First-principles data

Crystal	System	Functional	Remark	Result
uncovered (0001) face of ruthenium	Cl atom (bonded to Si, and to Ru of the surface; one of 3 alike) of intact adsorbed SiHCl3, θ = 0.99 nm⁻²	RPBE ΔSCF on r²SCAN+rVV10 geometries	its lab check passed, but had no case like this; at best metastable, as a reacted form is lower	core-level Cl 2p3/2 binding energy (from the Fermi level, calibrated to one measured line) 200.65 eV
bare α-Al2O3(0001)	Cl atom (bonded to Al of the surface) of reacted BCl3 (split into BCl2 (on Al and O) and Cl (on Al)), coverage 0.73 per nm²	HSE06 ΔSCF on r²SCAN+rVV10 geometries	its lab check passed, but had no case like this; other products may be lower	core-level Cl 2p3/2 binding energy (from the vacuum level of the adsorbate-free surface, calibrated to one measured line) 203.25 eV